{"formula": "bare Al(111)", "case": "ordered monolayer of the phosphonic acid C8H19O3P (R-PO(OH)2 → RPO3* + H2, R = octyl), 4.15 molecules per nm², 2 per cell", "xc": "optB88-vdW on rev-vdW-DF2 geometries", "remark": "not checked against measurements; noisy by about 0.05 eV", "work function of the unfunctionalized surface [eV]": 4.21}